Relaxed structures from a DFT study of an adlayer of CHC on Ir(100)

They can include metastable forms and reference structures, such as a clean host or a free molecule. Learned potentials proposed many of the starting structures, and made any amorphous part.

A slab (C20H10Ir80), relaxed in rev-vdW-DF2 with the first 48 atoms held:
110
Lattice="10.9144 0 0 0 10.9144 0 0 0 25" pbc="T T F"
Ir 0 0 6
Ir 2.729 0 6
Ir 5.457 0 6
Ir 8.186 0 6
Ir 0 2.729 6
Ir 2.729 2.729 6
Ir 5.457 2.729 6
Ir 8.186 2.729 6
Ir 0 5.457 6
Ir 2.729 5.457 6
Ir 5.457 5.457 6
Ir 8.186 5.457 6
Ir 0 8.186 6
Ir 2.729 8.186 6
Ir 5.457 8.186 6
Ir 8.186 8.186 6
Ir 1.364 1.364 7.929
Ir 4.093 1.364 7.929
Ir 6.822 1.364 7.929
Ir 9.55 1.364 7.929
Ir 1.364 4.093 7.929
Ir 4.093 4.093 7.929
Ir 6.822 4.093 7.929
Ir 9.55 4.093 7.929
Ir 1.364 6.822 7.929
Ir 4.093 6.822 7.929
Ir 6.822 6.822 7.929
Ir 9.55 6.822 7.929
Ir 1.364 9.55 7.929
Ir 4.093 9.55 7.929
Ir 6.822 9.55 7.929
Ir 9.55 9.55 7.929
Ir 0 0 9.859
Ir 2.729 0 9.859
Ir 5.457 0 9.859
Ir 8.186 0 9.859
Ir 0 2.729 9.859
Ir 2.729 2.729 9.859
Ir 5.457 2.729 9.859
Ir 8.186 2.729 9.859
Ir 0 5.457 9.859
Ir 2.729 5.457 9.859
Ir 5.457 5.457 9.859
Ir 8.186 5.457 9.859
Ir 0 8.186 9.859
Ir 2.729 8.186 9.859
Ir 5.457 8.186 9.859
Ir 8.186 8.186 9.859
Ir 1.367 4.088 11.719
Ir 6.824 4.094 11.716
Ir 9.55 4.113 11.745
Ir 6.823 9.554 11.719
Ir 9.554 9.551 11.748
Ir 1.366 1.349 11.809
Ir 4.098 1.373 11.795
Ir 6.821 1.364 11.793
Ir 9.546 1.379 11.802
Ir 4.095 4.116 11.758
Ir 1.361 6.806 11.794
Ir 4.101 6.81 11.785
Ir 6.822 6.819 11.791
Ir 9.542 6.815 11.787
Ir 1.359 9.54 11.767
Ir 4.086 9.537 11.768
Ir 0.002 0.026 13.773
Ir 2.715 0.011 13.776
Ir 5.442 0.063 13.807
Ir 8.186 0.066 13.813
Ir 0.005 2.69 13.785
Ir 2.738 2.67 13.791
Ir 5.451 2.676 13.789
Ir 8.201 2.688 13.791
Ir 2.735 8.175 13.761
Ir 10.898 8.197 13.79
Ir 5.454 5.469 13.924
Ir 8.217 5.479 13.94
Ir 5.437 8.205 13.914
Ir 8.197 8.22 13.92
Ir 0.022 5.493 13.956
Ir 2.755 5.469 13.952
C 6.83 4.178 14.727
C 6.803 9.489 14.742
C 1.383 4.205 14.768
C 4.002 9.296 14.834
C 9.65 9.324 14.846
C 4.107 4.402 14.927
C 9.582 4.446 14.956
C 0.907 6.982 14.985
C 7.38 6.863 15.06
C 1.373 2.934 15.319
C 6.826 2.924 15.318
C 4.096 3.045 15.304
C 9.565 3.076 15.296
C 4.058 10.609 15.306
C 9.573 10.64 15.308
C 6.811 10.739 15.342
C 2.259 6.934 15.361
C 5.99 6.851 15.385
C 1.366 10.877 15.375
H 4.008 0.116 16.31
H 9.623 0.15 16.312
H 1.366 2.483 16.311
H 6.827 2.545 16.339
H 4.089 2.595 16.3
H 9.579 2.62 16.289
H 6.808 0.196 16.367
H 5.571 6.841 16.397
H 2.689 7.022 16.362
C 1.36 10.761 16.616
H 1.325 10.578 17.672

A slab (C20H10Ir80), relaxed in rev-vdW-DF2 with the first 48 atoms held:
110
Lattice="10.9144 0 0 0 10.9144 0 0 0 25" pbc="T T F"
Ir 0 0 6
Ir 2.729 0 6
Ir 5.457 0 6
Ir 8.186 0 6
Ir 0 2.729 6
Ir 2.729 2.729 6
Ir 5.457 2.729 6
Ir 8.186 2.729 6
Ir 0 5.457 6
Ir 2.729 5.457 6
Ir 5.457 5.457 6
Ir 8.186 5.457 6
Ir 0 8.186 6
Ir 2.729 8.186 6
Ir 5.457 8.186 6
Ir 8.186 8.186 6
Ir 1.364 1.364 7.929
Ir 4.093 1.364 7.929
Ir 6.822 1.364 7.929
Ir 9.55 1.364 7.929
Ir 1.364 4.093 7.929
Ir 4.093 4.093 7.929
Ir 6.822 4.093 7.929
Ir 9.55 4.093 7.929
Ir 1.364 6.822 7.929
Ir 4.093 6.822 7.929
Ir 6.822 6.822 7.929
Ir 9.55 6.822 7.929
Ir 1.364 9.55 7.929
Ir 4.093 9.55 7.929
Ir 6.822 9.55 7.929
Ir 9.55 9.55 7.929
Ir 0 0 9.859
Ir 2.729 0 9.859
Ir 5.457 0 9.859
Ir 8.186 0 9.859
Ir 0 2.729 9.859
Ir 2.729 2.729 9.859
Ir 5.457 2.729 9.859
Ir 8.186 2.729 9.859
Ir 0 5.457 9.859
Ir 2.729 5.457 9.859
Ir 5.457 5.457 9.859
Ir 8.186 5.457 9.859
Ir 0 8.186 9.859
Ir 2.729 8.186 9.859
Ir 5.457 8.186 9.859
Ir 8.186 8.186 9.859
Ir 1.365 4.086 11.721
Ir 6.824 4.094 11.717
Ir 6.822 9.554 11.716
Ir 1.377 1.347 11.791
Ir 4.098 1.382 11.802
Ir 6.811 1.362 11.777
Ir 9.545 1.387 11.806
Ir 4.094 4.119 11.762
Ir 9.55 4.116 11.751
Ir 1.357 6.809 11.798
Ir 4.101 6.815 11.781
Ir 6.827 6.82 11.797
Ir 9.542 6.813 11.787
Ir 1.359 9.539 11.763
Ir 4.087 9.538 11.77
Ir 9.554 9.552 11.751
Ir 0.011 0.034 13.765
Ir 2.714 0.016 13.775
Ir 5.441 0.07 13.805
Ir 8.177 0.072 13.803
Ir 0.007 2.686 13.804
Ir 2.726 2.674 13.81
Ir 5.462 2.683 13.806
Ir 8.205 2.687 13.811
Ir 2.735 8.182 13.761
Ir 10.895 8.213 13.797
Ir 0.027 5.508 13.944
Ir 2.759 5.474 13.938
Ir 5.45 5.479 13.915
Ir 8.211 5.496 13.934
Ir 5.437 8.219 13.909
Ir 8.203 8.235 13.931
C 6.826 4.193 14.726
C 6.803 9.499 14.747
C 1.383 4.22 14.765
C 4 9.314 14.829
C 9.566 3.499 14.929
C 4.106 4.404 14.922
C 9.652 9.328 14.868
C 7.355 6.874 15.044
C 0.928 6.986 14.97
C 6.836 2.959 15.349
C 4.095 3.053 15.315
C 4.057 10.624 15.306
C 9.573 10.657 15.296
C 6.809 10.752 15.341
C 1.361 2.969 15.352
C 9.577 4.84 15.38
C 2.274 6.937 15.358
C 5.971 6.861 15.382
C 1.366 10.893 15.376
H 4.007 0.132 16.31
H 9.62 0.2 16.285
H 4.089 2.612 16.315
H 6.812 0.218 16.361
H 1.352 2.536 16.351
H 6.836 2.597 16.377
H 9.563 5.2 16.412
H 5.551 6.847 16.393
H 2.706 7.018 16.358
C 1.359 10.783 16.617
H 1.311 10.622 17.675

A slab (C20H10Ir80), relaxed in rev-vdW-DF2 with the first 48 atoms held:
110
Lattice="10.9144 0 0 0 10.9144 0 0 0 25" pbc="T T F"
Ir 0 0 6
Ir 2.729 0 6
Ir 5.457 0 6
Ir 8.186 0 6
Ir 0 2.729 6
Ir 2.729 2.729 6
Ir 5.457 2.729 6
Ir 8.186 2.729 6
Ir 0 5.457 6
Ir 2.729 5.457 6
Ir 5.457 5.457 6
Ir 8.186 5.457 6
Ir 0 8.186 6
Ir 2.729 8.186 6
Ir 5.457 8.186 6
Ir 8.186 8.186 6
Ir 1.364 1.364 7.929
Ir 4.093 1.364 7.929
Ir 6.822 1.364 7.929
Ir 9.55 1.364 7.929
Ir 1.364 4.093 7.929
Ir 4.093 4.093 7.929
Ir 6.822 4.093 7.929
Ir 9.55 4.093 7.929
Ir 1.364 6.822 7.929
Ir 4.093 6.822 7.929
Ir 6.822 6.822 7.929
Ir 9.55 6.822 7.929
Ir 1.364 9.55 7.929
Ir 4.093 9.55 7.929
Ir 6.822 9.55 7.929
Ir 9.55 9.55 7.929
Ir 0 0 9.859
Ir 2.729 0 9.859
Ir 5.457 0 9.859
Ir 8.186 0 9.859
Ir 0 2.729 9.859
Ir 2.729 2.729 9.859
Ir 5.457 2.729 9.859
Ir 8.186 2.729 9.859
Ir 0 5.457 9.859
Ir 2.729 5.457 9.859
Ir 5.457 5.457 9.859
Ir 8.186 5.457 9.859
Ir 0 8.186 9.859
Ir 2.729 8.186 9.859
Ir 5.457 8.186 9.859
Ir 8.186 8.186 9.859
Ir 1.363 1.378 11.748
Ir 4.091 1.368 11.714
Ir 9.549 1.381 11.742
Ir 1.365 6.803 11.735
Ir 4.093 6.819 11.71
Ir 9.552 6.828 11.708
Ir 6.822 1.384 11.762
Ir 1.356 4.087 11.814
Ir 4.091 4.099 11.8
Ir 6.826 4.086 11.808
Ir 9.548 4.079 11.819
Ir 6.822 6.794 11.752
Ir 1.383 9.539 11.768
Ir 4.093 9.549 11.788
Ir 6.806 9.539 11.762
Ir 9.553 9.566 11.789
Ir 0.042 10.883 13.745
Ir 8.141 10.881 13.747
Ir 2.731 8.241 13.788
Ir 5.469 8.244 13.785
Ir 0.029 8.28 13.785
Ir 8.16 8.284 13.78
Ir 2.726 10.857 13.803
Ir 5.464 10.852 13.797
Ir 2.702 2.72 13.928
Ir 5.469 2.722 13.897
Ir 0.019 5.541 13.921
Ir 5.475 5.452 13.943
Ir 8.182 5.534 13.898
Ir 2.727 5.459 13.951
Ir 8.191 2.804 14.098
Ir 10.89 2.796 14.078
C 4.098 1.425 14.716
C 4.111 6.746 14.734
C 9.545 6.858 14.703
C 9.547 0.559 14.894
C 1.344 1.667 14.946
C 6.825 1.695 14.94
C 6.803 6.546 14.919
C 1.394 6.572 14.931
C 3.54 4.071 15.076
C 10.097 4.263 15.11
C 4.099 0.181 15.329
C 1.357 0.313 15.315
C 6.822 0.338 15.308
C 1.376 7.924 15.312
C 6.821 7.898 15.306
C 4.103 8.006 15.314
C 9.548 8.107 15.304
C 9.535 1.868 15.402
C 4.929 4.07 15.392
C 8.704 4.282 15.448
H 6.815 8.344 16.304
H 1.383 8.374 16.307
H 4.101 8.39 16.334
H 9.548 8.518 16.314
H 1.315 10.77 16.306
H 6.862 10.801 16.303
H 5.358 4.049 16.4
H 4.099 10.729 16.355
H 9.55 2.135 16.463
H 8.284 4.367 16.457

A slab (C24H12Ir80), relaxed in rev-vdW-DF2 with the first 48 atoms held:
116
Lattice="10.9144 0 0 0 10.9144 0 0 0 25" pbc="T T F"
Ir 0 0 6
Ir 2.729 0 6
Ir 5.457 0 6
Ir 8.186 0 6
Ir 0 2.729 6
Ir 2.729 2.729 6
Ir 5.457 2.729 6
Ir 8.186 2.729 6
Ir 0 5.457 6
Ir 2.729 5.457 6
Ir 5.457 5.457 6
Ir 8.186 5.457 6
Ir 0 8.186 6
Ir 2.729 8.186 6
Ir 5.457 8.186 6
Ir 8.186 8.186 6
Ir 1.364 1.364 7.929
Ir 4.093 1.364 7.929
Ir 6.822 1.364 7.929
Ir 9.55 1.364 7.929
Ir 1.364 4.093 7.929
Ir 4.093 4.093 7.929
Ir 6.822 4.093 7.929
Ir 9.55 4.093 7.929
Ir 1.364 6.822 7.929
Ir 4.093 6.822 7.929
Ir 6.822 6.822 7.929
Ir 9.55 6.822 7.929
Ir 1.364 9.55 7.929
Ir 4.093 9.55 7.929
Ir 6.822 9.55 7.929
Ir 9.55 9.55 7.929
Ir 0 0 9.859
Ir 2.729 0 9.859
Ir 5.457 0 9.859
Ir 8.186 0 9.859
Ir 0 2.729 9.859
Ir 2.729 2.729 9.859
Ir 5.457 2.729 9.859
Ir 8.186 2.729 9.859
Ir 0 5.457 9.859
Ir 2.729 5.457 9.859
Ir 5.457 5.457 9.859
Ir 8.186 5.457 9.859
Ir 0 8.186 9.859
Ir 2.729 8.186 9.859
Ir 5.457 8.186 9.859
Ir 8.186 8.186 9.859
Ir 6.834 1.359 11.725
Ir 9.555 4.096 11.749
Ir 4.111 6.837 11.747
Ir 9.549 6.822 11.742
Ir 1.369 9.56 11.741
Ir 9.543 1.342 11.779
Ir 1.388 1.361 11.766
Ir 4.084 1.354 11.772
Ir 1.362 4.109 11.788
Ir 4.091 4.083 11.752
Ir 6.82 4.108 11.785
Ir 1.373 6.792 11.796
Ir 6.834 6.816 11.81
Ir 6.831 9.545 11.765
Ir 4.08 9.574 11.763
Ir 9.537 9.566 11.789
Ir 5.618 0.043 13.721
Ir 0.022 2.71 13.711
Ir 8.178 2.656 13.736
Ir 5.46 2.76 13.719
Ir 2.916 5.462 13.748
Ir 0.013 8.189 13.698
Ir 5.463 8.199 13.749
Ir 2.722 8.296 13.738
Ir 2.759 2.641 13.824
Ir 8.484 5.427 13.82
Ir 0.255 10.909 13.768
Ir 8.217 8.247 13.86
Ir 5.781 5.525 14.161
Ir 8.497 0.018 14.3
Ir 0.375 5.393 14.333
C 1.21 1.467 14.73
C 1.202 9.422 14.74
C 6.426 1.476 14.844
C 9.314 3.84 14.785
C 9.818 6.617 14.77
C 3.677 6.933 14.792
C 6.356 9.535 14.849
C 4.643 4.108 14.879
Ir 3.288 10.897 14.97
C 3.308 4.078 15.262
C 9.633 7.86 15.311
C 7.683 1.514 15.434
C 10.547 3.834 15.431
C 4.943 6.962 15.374
C 7.603 9.49 15.451
C 2.281 1.546 15.62
C 7.158 5.493 15.629
C 2.29 9.314 15.605
C 9.864 0.034 15.748
C 1.07 5.961 16.088
H 2.862 4.203 16.252
H 9.78 8.304 16.292
H 7.981 1.782 16.448
H 10.829 3.554 16.447
H 5.247 7.176 16.4
H 2.38 8.756 16.539
H 7.844 9.298 16.496
H 2.35 2.024 16.6
C 4.326 10.861 16.584
C 7.495 5.501 16.821
C 10.267 0.067 16.917
C 1.376 6.253 17.236
C 4.952 10.816 17.637
H 10.82 0.084 17.835
H 7.938 5.486 17.798
H 1.685 6.522 18.225
H 5.523 10.802 18.542

A slab (C24H12Ir80), relaxed in rev-vdW-DF2 with the first 48 atoms held:
116
Lattice="10.9144 0 0 0 10.9144 0 0 0 25" pbc="T T F"
Ir 0 0 6
Ir 2.729 0 6
Ir 5.457 0 6
Ir 8.186 0 6
Ir 0 2.729 6
Ir 2.729 2.729 6
Ir 5.457 2.729 6
Ir 8.186 2.729 6
Ir 0 5.457 6
Ir 2.729 5.457 6
Ir 5.457 5.457 6
Ir 8.186 5.457 6
Ir 0 8.186 6
Ir 2.729 8.186 6
Ir 5.457 8.186 6
Ir 8.186 8.186 6
Ir 1.364 1.364 7.929
Ir 4.093 1.364 7.929
Ir 6.822 1.364 7.929
Ir 9.55 1.364 7.929
Ir 1.364 4.093 7.929
Ir 4.093 4.093 7.929
Ir 6.822 4.093 7.929
Ir 9.55 4.093 7.929
Ir 1.364 6.822 7.929
Ir 4.093 6.822 7.929
Ir 6.822 6.822 7.929
Ir 9.55 6.822 7.929
Ir 1.364 9.55 7.929
Ir 4.093 9.55 7.929
Ir 6.822 9.55 7.929
Ir 9.55 9.55 7.929
Ir 0 0 9.859
Ir 2.729 0 9.859
Ir 5.457 0 9.859
Ir 8.186 0 9.859
Ir 0 2.729 9.859
Ir 2.729 2.729 9.859
Ir 5.457 2.729 9.859
Ir 8.186 2.729 9.859
Ir 0 5.457 9.859
Ir 2.729 5.457 9.859
Ir 5.457 5.457 9.859
Ir 8.186 5.457 9.859
Ir 0 8.186 9.859
Ir 2.729 8.186 9.859
Ir 5.457 8.186 9.859
Ir 8.186 8.186 9.859
Ir 1.37 1.365 11.724
Ir 6.812 1.355 11.732
Ir 1.37 6.83 11.734
Ir 4.1 6.848 11.71
Ir 9.522 1.345 11.762
Ir 4.085 1.351 11.777
Ir 1.373 4.115 11.772
Ir 4.085 4.101 11.809
Ir 6.806 4.094 11.78
Ir 9.53 4.105 11.761
Ir 6.838 6.795 11.79
Ir 9.559 6.834 11.75
Ir 6.855 9.518 11.783
Ir 1.4 9.562 11.77
Ir 4.081 9.572 11.763
Ir 9.562 9.576 11.796
Ir 0.192 0.091 13.716
Ir 8.144 2.666 13.748
Ir 10.882 2.758 13.679
Ir 5.513 8.145 13.71
Ir 2.683 2.489 13.753
Ir 2.863 5.672 13.776
Ir 8.302 8.178 13.835
Ir 5.589 10.906 13.766
Ir 5.396 2.656 13.851
Ir 8.296 5.389 13.904
Ir 0.153 8.304 13.878
Ir 5.623 5.375 14.047
Ir 0.132 5.47 13.984
Ir 2.88 8.698 14.137
Ir 8.501 10.871 14.242
C 3.407 4.02 14.686
C 6.981 1.098 14.779
C 1.093 1.527 14.784
C 9.231 3.879 14.849
C 4.343 6.638 14.787
C 9.595 6.608 14.816
C 1.644 7.265 14.762
C 6.326 9.522 14.856
C 1.117 9.792 14.888
Ir 3.474 0.328 15.308
C 6.791 2.337 15.332
C 4.693 3.972 15.268
C 10.541 3.962 15.325
C 1.533 6.048 15.391
C 4.261 7.868 15.411
C 9.696 7.852 15.378
C 7.601 9.409 15.393
C 6.889 5.647 15.608
C 2.128 1.719 15.713
C 2.194 9.797 15.801
C 9.379 0.38 15.951
H 6.892 2.767 16.326
H 0.026 3.785 16.326
H 4.922 3.899 16.335
H 1.687 5.7 16.413
H 4.559 8.215 16.403
H 9.666 8.274 16.38
H 7.829 9.263 16.45
H 2.107 2.402 16.569
C 7.074 5.833 16.82
H 2.18 9.295 16.776
C 4.326 0.134 17.005
C 9.766 0.596 17.093
H 7.363 5.998 17.839
H 10.183 0.799 18.058
C 4.894 10.878 18.082
H 5.436 10.776 18.999

A slab (C24H12Ir80), relaxed in rev-vdW-DF2 with the first 48 atoms held:
116
Lattice="10.9144 0 0 0 10.9144 0 0 0 25" pbc="T T F"
Ir 0 0 6
Ir 2.729 0 6
Ir 5.457 0 6
Ir 8.186 0 6
Ir 0 2.729 6
Ir 2.729 2.729 6
Ir 5.457 2.729 6
Ir 8.186 2.729 6
Ir 0 5.457 6
Ir 2.729 5.457 6
Ir 5.457 5.457 6
Ir 8.186 5.457 6
Ir 0 8.186 6
Ir 2.729 8.186 6
Ir 5.457 8.186 6
Ir 8.186 8.186 6
Ir 1.364 1.364 7.929
Ir 4.093 1.364 7.929
Ir 6.822 1.364 7.929
Ir 9.55 1.364 7.929
Ir 1.364 4.093 7.929
Ir 4.093 4.093 7.929
Ir 6.822 4.093 7.929
Ir 9.55 4.093 7.929
Ir 1.364 6.822 7.929
Ir 4.093 6.822 7.929
Ir 6.822 6.822 7.929
Ir 9.55 6.822 7.929
Ir 1.364 9.55 7.929
Ir 4.093 9.55 7.929
Ir 6.822 9.55 7.929
Ir 9.55 9.55 7.929
Ir 0 0 9.859
Ir 2.729 0 9.859
Ir 5.457 0 9.859
Ir 8.186 0 9.859
Ir 0 2.729 9.859
Ir 2.729 2.729 9.859
Ir 5.457 2.729 9.859
Ir 8.186 2.729 9.859
Ir 0 5.457 9.859
Ir 2.729 5.457 9.859
Ir 5.457 5.457 9.859
Ir 8.186 5.457 9.859
Ir 0 8.186 9.859
Ir 2.729 8.186 9.859
Ir 5.457 8.186 9.859
Ir 8.186 8.186 9.859
Ir 1.349 1.363 11.722
Ir 4.082 1.395 11.748
Ir 9.556 1.36 11.714
Ir 1.372 6.831 11.717
Ir 6.819 6.836 11.743
Ir 6.846 1.348 11.771
Ir 1.381 4.093 11.773
Ir 4.096 4.12 11.771
Ir 6.826 4.086 11.77
Ir 9.566 4.104 11.776
Ir 4.1 6.833 11.758
Ir 9.545 6.801 11.751
Ir 1.369 9.546 11.78
Ir 4.053 9.527 11.834
Ir 9.523 9.532 11.793
Ir 6.798 9.558 11.839
Ir 5.327 0.025 13.641
Ir 8.191 2.662 13.726
Ir 2.657 0.016 13.807
Ir 5.467 2.77 13.755
Ir 8.255 5.358 13.839
Ir 10.857 5.435 13.795
Ir 8.196 8.117 13.806
Ir 10.904 8.167 13.753
Ir 10.755 10.891 13.83
Ir 0.012 2.746 13.906
Ir 2.79 2.791 13.946
Ir 2.73 5.543 13.851
Ir 5.46 5.473 13.917
Ir 2.671 8.339 14.13
Ir 5.5 8.336 14.119
Ir 7.858 10.837 14.225
C 6.755 6.815 14.731
C 1.391 6.856 14.703
C 9.326 1.099 14.754
C 1.41 1.577 14.781
C 4.243 1.669 14.86
C 7.334 4.008 14.893
C 4.089 7.26 14.896
C 9.941 9.413 14.887
C 1.905 4.164 14.988
C 1.266 0.339 15.34
C 4.127 0.358 15.29
C 9.503 2.33 15.333
C 6.012 4.013 15.325
C 0.528 4.157 15.318
C 0.161 6.806 15.324
C 4.089 5.958 15.373
C 7.972 6.715 15.364
C 8.653 9.387 15.424
C 7.102 0.604 15.921
C 5.7 8.739 16.049
C 2.41 8.736 16.059
H 4.194 10.746 16.244
H 9.354 2.72 16.338
H 5.609 3.921 16.334
H 0.114 4.191 16.33
H 10.709 6.886 16.345
H 1.292 10.796 16.326
H 4.026 5.581 16.393
H 8.321 6.781 16.393
H 8.291 9.203 16.437
C 6.84 1.067 17.022
C 2.249 8.798 17.268
C 5.803 8.774 17.265
H 6.496 1.415 17.974
H 2.155 8.903 18.33
H 5.884 8.938 18.32
